First-principles data

Formula; Symmetry; Case; observed; Theory; Theoretical band gap [eV]
K2HfO3; P6_3/mcm; -; -; HSE06; 5.77
Bi2MgTiO6 (bismuth magnesium titanate); R3; -; -; HSE06; 4.01
CsK2Sb (cesium potassium antimonide); Fm-3m; start: r²SCAN; band gap = 1.0 eV; GW (G0W0@r2SCAN); 2.23
PtAs2; C2/c; -; PtAs2 (Pa-3): band gap = 0.55 eV; HSE06; 1.20